We ran GGA-PBEsol on N at the C position in Ti4AuZnC2 (titanium gold zinc carbide) (P-6m2) (1/8 substitution) and found that its density of states within about 0.4 eV of the Fermi level is 0.690 states/eV per atom. We ran HSE06 on N at the O position (site 2 of 2) in LuH2O2Cl (Pnma) (x_N = 12.5%) and found that its lattice constant a is 13.08 Å, its lattice constant b is 3.528 Å, its lattice constant c is 6.214 Å, its mean distance from the doped site to its nearest neighbour is 1.020 Å and its change in volume per atom is 2.179 %. We ran DSH on Br at the O position (site 1 of 4) in n = 3 Ruddlesden–Popper Sr4Ti3O10 (x_Br = 10%) and found that its calculated gap between filled and empty levels is 4.057 eV, its net spin moment of the cell is 1 μB and its largest spin moment on one atom is 0.745 μB. When Hf at the Zr position (next to 5 Rh and 3 Ru) in Zr3RuRh2 intermetallic (P-3m1) (1/18 substitution) is calculated with r²SCAN, the substitution energy is -0.18 eV. When Cl at the Br position in a sheet of Sr2SeBr2 (1/14 substitution) is calculated with r²SCAN+D3(BJ) (remark: doubtful), the electron affinity is 3.07 eV. We ran LDA on the (010) surface of In3Al2PSb4 (Cm) (4.4 Å film) and found that its electron affinity is 3.74 eV. When the (100) surface of Pd7BiTe2 (I4/mmm) (4.3 Å film) is calculated with HSE06, the calculated band gap is 0.00 eV. When Au3AgIn5 intermetallic (I-4m2) is calculated with r²SCAN, the volume is 23.1 Å³/atom.